| compound | case | method | remark | anharmonic frequency (Morse estimate) [cm-1] |
|---|---|---|---|---|
| (0001) surface of β-Si₃N₄ bearing 6.0 NH₂ and 6.0 NH per square nanometer | band of the antisymmetric N-H stretch of weakly hydrogen-bonded NH2 bonded to Si (one mode per cell) at the reacting site after the step N-H* + Si(nPr)(OMe)3 → N-Si(nPr)(OMe)2* + MeOH, 1.5 nm² cell | r2SCAN+rVV10 | such values missed their lab check in r2SCAN+rVV10; the product may have lower forms; rough for a hydrogen-bonded group | 3435 |
| amorphous InGaZnO₄ with 6.9 OH/nm² | band of the O-H stretch of weakly hydrogen-bonded OH bonded to Ga (one mode per cell) at the reacting site after the step O-ZrCl3* + H2O → O-ZrCl2(OH)* + HCl (earlier: ZrCl4 binds at O-H and loses Cl as HCl), 1.2 nm² cell | r2SCAN+rVV10 | such values missed their lab check in r2SCAN+rVV10; one small patch, and a learned potential made the glass; other bonds also changed, which the equation doesn't show; the product may have lower forms; rough for a hydrogen-bonded group | 3528 |